With r2SCAN+rVV10, we obtain for the etch step SF6(g) → 4 F (each on 1 Si) + SF2 (on 1 C) (SF6 breaking its S-F bond) on bare (11-20)-oriented 4H-SiC (periodic surface cell, 1.07 nm² in area) an interatomic F-S distance in the activated complex (bond cleaved by the reaction) of 1.87 angstrom and a lower bound for the TS imaginary mode (magnitude) of 591 1/cm.